Calculated properties

HSE06+D3(BJ)//r²SCAN+rVV10 run on 2-atom Re cluster on hydroxylated α-Al2O3(0001), with 15.3 bridging OH per nm², unreacted with the surface (remark: the same calculation in r2SCAN+rVV10 missed its lab check; may include a change of the surface itself; the flat form isn't level) finished: E(heaped or upright) − E(flat-lying) = -0.17 eV
GGA-PBEsol run on supported Zn_6 cluster on W(110) with a half-monolayer (2×1) adlayer of O in 3-fold hollows, unreacted with the surface (remark: the same calculation in r2SCAN+rVV10 missed its lab check; a larger cell may hold a lower, longer shape; the flat form isn't level) finished: E(heaped or upright) − E(flat-lying) = 0.24 eV
GGA-PBEsol run on adsorbed Zn6 cluster on the basal plane of monolayer 1T-HfS2, unreacted with the surface (remark: the same calculation in r2SCAN+rVV10 missed its lab check; a larger cell may hold a lower, longer shape) finished: E(heaped or upright) − E(flat-lying) = 0.29 eV
r²SCAN+rVV10 run on a 6-atom Pt cluster on bare rutile TiO2(110), unreacted with the surface (remark: this method missed its lab check; depends on the slab's thickness) finished: E(heaped or upright) − E(flat-lying) = -0.04 eV
GGA-PBEsol run on Mg 4-atom cluster on α-cristobalite SiO2(101) with 4.9 F per square nanometre, unreacted with the surface (remark: the same calculation in r2SCAN+rVV10 missed its lab check; the flat form may be barely stable, or a saddle; the flat form isn't level) finished: E(heaped or upright) − E(flat-lying) = -0.82 eV
RPBE run on Mg4 cluster on Ru(0001), unreacted with the surface (remark: the same calculation in r2SCAN+rVV10 missed its lab check) finished: E(heaped or upright) − E(flat-lying) = 1.27 eV
r²SCAN+rVV10 run on a 3-atom Fe cluster on TiN(111), with a full layer of F in the places of the next N, unreacted with the surface (remark: this method missed its lab check; rests on an intact structure that is metastable against reacting with the surface; an idealized termination) finished: E(heaped or upright) − E(flat-lying) = 0.12 eV
HSE06+D3(BJ)//r²SCAN+rVV10 run on 2-atom Pd cluster on the bare GaAs(110) surface, unreacted with the surface (remark: the same calculation in r2SCAN+rVV10 missed its lab check; an atom lies within the surface) finished: E(heaped or upright) − E(flat-lying) = 0.65 eV
GGA-PBEsol run on 6-atom Zn cluster adsorbed on Si(111) whose top Si atoms each carry one CH3, unreacted with the surface (remark: the same calculation in r2SCAN+rVV10 missed its lab check; may include a change of the surface itself; a larger cell may hold a lower, longer shape) finished: E(heaped or upright) − E(flat-lying) = -0.29 eV
rev-vdW-DF2 run on In4 on S-deficient monolayer MoS2 (freestanding, one S vacancy per 16 top S sites), unreacted with the surface (remark: the same calculation in r2SCAN+rVV10 missed its lab check; the flat form isn't level) finished: E(heaped or upright) − E(flat-lying) = 0.26 eV
rev-vdW-DF2 run on a 6-atom Mg cluster on bare InP(110), unreacted with the surface (remark: the same calculation in r2SCAN+rVV10 missed its lab check; a larger cell may hold a lower, longer shape; the flat form isn't level) finished: E(heaped or upright) − E(flat-lying) = 0.53 eV
GGA-PBEsol run on cluster of 4 palladium atoms on a bare (10-10)-oriented wurtzite ZnO substrate, unreacted with the surface (remark: the same calculation in r2SCAN+rVV10 missed its lab check; the flat form isn't level) finished: E(heaped or upright) − E(flat-lying) = -0.18 eV
r²SCAN+rVV10 run on Bi_6 adsorbed on pristine CoSi2(111) with an outermost Si-Co-Si trilayer, unreacted with the surface (remark: this method missed its lab check; a larger cell may hold a lower, longer shape) finished: E(heaped or upright) − E(flat-lying) = 1.83 eV
RPBE run on Zn2 cluster on Co(0001), unreacted with the surface (remark: the same calculation in r2SCAN+rVV10 missed its lab check) finished: E(heaped or upright) − E(flat-lying) = 0.64 eV
rev-vdW-DF2 run on Pd_6 cluster supported on a MoSe2 monolayer, unreacted with the surface (remark: the same calculation in r2SCAN+rVV10 missed its lab check) finished: E(heaped or upright) − E(flat-lying) = -0.04 eV
r²SCAN+rVV10 run on a 5-atom Zn cluster on Cu(111), unreacted with the surface (remark: this method missed its lab check; a larger cell may hold a lower, longer shape) finished: E(heaped or upright) − E(flat-lying) = 0.24 eV
RPBE run on 4-atom Sb cluster on the bare RuAl(110) surface, unreacted with the surface (remark: the same calculation in r2SCAN+rVV10 missed its lab check) finished: E(heaped or upright) − E(flat-lying) = 2.12 eV
RPBE run on Ti5 cluster on Pt(111), unreacted with the surface (remark: the same calculation in r2SCAN+rVV10 missed its lab check; a larger cell may hold a lower, longer shape) finished: E(heaped or upright) − E(flat-lying) = 1.57 eV
GGA-PBEsol run on 5-atom Bi cluster on the bare ZrN(100) surface, unreacted with the surface (remark: the same calculation in r2SCAN+rVV10 missed its lab check; the program warned about an electronic state; the flat form isn't level) finished: E(heaped or upright) − E(flat-lying) = -0.12 eV
GGA-PBEsol run on adsorbed Re5 cluster on the basal plane of monolayer 1T-PtSe2, unreacted with the surface (remark: the same calculation in r2SCAN+rVV10 missed its lab check; rests on an intact structure that is metastable against reacting with the surface; the flat form isn't level) finished: E(heaped or upright) − E(flat-lying) = -1.99 eV
RPBE run on 2-atom Pt cluster on the bare NiAl(110) surface, unreacted with the surface (remark: the same calculation in r2SCAN+rVV10 missed its lab check) finished: E(heaped or upright) − E(flat-lying) = 2.65 eV
r²SCAN+rVV10 run on Re_4 cluster supported on a MoTe2 monolayer, unreacted with the surface (remark: this method missed its lab check; rests on an intact structure that is metastable against reacting with the surface; the flat form isn't level) finished: E(heaped or upright) − E(flat-lying) = -0.89 eV
r²SCAN+rVV10 run on 4-atom zinc cluster adsorbed on the hydrogen-passivated 4H-SiC(0001) surface (one H per outermost Si), unreacted with the surface (remark: this method missed its lab check; a larger cell may hold a lower, longer shape) finished: E(heaped or upright) − E(flat-lying) = -0.47 eV
rev-vdW-DF2 run on a 5-atom Fe cluster on hydroxylated monoclinic HfO2(-111), with 2.3 terminal OH and 2.3 bridging OH per nm², unreacted with the surface (remark: the same calculation in r2SCAN+rVV10 missed its lab check; rests on an intact structure that is metastable against reacting with the surface; the flat form isn't level) finished: E(heaped or upright) − E(flat-lying) = -1.21 eV
GGA-PBEsol run on 4-atom Mn cluster on clean beta-phase Si3N4(0001), unreacted with the surface (remark: the same calculation in r2SCAN+rVV10 missed its lab check; an atom lies within the surface; its magnetic state differs between methods; the surface is metastable, as it has a lower form; the flat form isn't level) finished: E(heaped or upright) − E(flat-lying) = 0.86 eV
GGA-PBEsol run on a 5-atom Zn cluster on monolayer WS2, unreacted with the surface (remark: the same calculation in r2SCAN+rVV10 missed its lab check; a larger cell may hold a lower, longer shape) finished: E(heaped or upright) − E(flat-lying) = 0.05 eV
r²SCAN+rVV10 run on 5-atom Fe cluster on the bare TiC(100) surface, unreacted with the surface (remark: this method missed its lab check; its magnetic state differs between methods) finished: E(heaped or upright) − E(flat-lying) = -0.29 eV
rev-vdW-DF2 run on supported Co_6 cluster on bare α-MoO3(010), unreacted with the surface (remark: the same calculation in r2SCAN+rVV10 missed its lab check; an atom lies within the surface; may include a change of the surface itself; the flat form isn't level) finished: E(heaped or upright) − E(flat-lying) = -0.17 eV
rev-vdW-DF2 run on Sb_4 on bare Ge(100)-p(2×2) featuring buckled surface dimers, no passivation, unreacted with the surface (remark: the same calculation in r2SCAN+rVV10 missed its lab check) finished: E(heaped or upright) − E(flat-lying) = 0.22 eV
HSE06+D3(BJ)//r²SCAN+rVV10 run on a 2-atom Zn cluster on monolayer 1T-SnS2, unreacted with the surface (remark: the same calculation in r2SCAN+rVV10 missed its lab check; the flat form isn't level) finished: E(heaped or upright) − E(flat-lying) = -0.62 eV
GGA-PBEsol run on cluster of 4 rhodium atoms on the bare La2O3(0001) surface, hexagonal polymorph, unreacted with the surface (remark: the same calculation in r2SCAN+rVV10 missed its lab check) finished: E(heaped or upright) − E(flat-lying) = -0.90 eV
GGA-PBEsol run on a 6-atom Mg cluster on monolayer h-BN, unreacted with the surface (remark: the same calculation in r2SCAN+rVV10 missed its lab check; a larger cell may hold a lower, longer shape) finished: E(heaped or upright) − E(flat-lying) = -0.55 eV